Computed values

Compound & System & Functional & Remark & Result \\
\hline
amorphous SiO2 bearing 4.1 silicon-bound CH3 groups per square nanometer & surface C atom (bonded to 3 H, and to B of the adsorbate; 2.0 Å below the adsorbate-free surface's top heavy atom) beside reacted BF3 (split into CH3BF2 (with CH3 from the slab, with no bond to the surface) and F (on Si)), coverage 0.69 per nm² & r²SCAN+rVV10 & one small patch, and a learned potential made the glass; other products may be lower & internuclear distance of the carbon-hydrogen bond 1.09 Å; carbon–boron bond distance to the adsorbate 1.55 Å \\
bare alpha-Al2O3 (0001) & C atom (in C3H5O2; bonded to 3 H and C) of reacted EtCOOH (split into C3H5O2 (on Al) and H (on O)), coverage 0.73 per nm² & r²SCAN+rVV10 & other products may be lower & internuclear distance of the carbon-hydrogen bond 1.09 Å; r(C-C) 1.52 Å; height above the topmost non-hydrogen atom of the adsorbate-free surface 5.1 Å \\